First-principles data

| Crystal | Symmetry | Theory | Result |
|---|---|---|---|
| SrYBi2 | R-3m | r2SCAN+rVV10 | dip position in the reflection spectrum 400 nm; R at the reflectance dip 23 % |
| Zr2VS4 | C2/m | DFT (r2SCAN) | formation energy from the elements -1.68 eV/atom |
| C14H14BrF3O2 | No. 2 | r2SCAN+rVV10 | m*h (3° off [111]) 5.4 m_e |
| Ti3TaN2 | No. 63 | DFT (r2SCAN) | worst-axis ρ0λ 23.9 ×10⁻¹⁶ Ω m² |